First-principles data

barium zirconium tantalum oxide (Ba2ZrTaO6) in P4/mmm; GGA-PBE; a-axis length: 4.178 Å; cell parameter along the c axis: 8.387 Å; mass density: 7.291 g/cm³; mean NN distance: 2.246 Å
vanadium cobalt nickel silicide (VCo2NiSi2) in P21/m, -1% uniaxial strain along [001]; GGA-PBEsol; a-axis length: 5.562 Å; lattice parameter b: 3.551 Å; cell parameter along the c axis: 6.804 Å; mass density: 7.010 g/cm³; mean NN distance: 2.285 Å; shortest Co–neighbor distance in the first coordination shell: 2.208 Å